Calculated properties

Cu₂SrO₄ (space group Ibam) by r2SCAN => calculated bandgap energy 0.85 eV
GaZnCa (space group P6̄m2), wavelength: 574, thickness: 10 by PBEsol, for the best-conducting or the mean polarisation => first plasmon energy Ep (best-conducting or mean polarisation) 12.03 eV